Calculated properties

Calculations on Ba2GeSe4 (space group P2_1/m) (+1% (100) biaxial strain) with HSE06 yield a calculated minimum vertical band gap of 2.485 eV.
With PBEsol, we obtain for Cu4KS3 (space group P4/mmm) an electronic density of states near the Fermi level (within about 0.2 eV) of 0.461 states/eV per atom.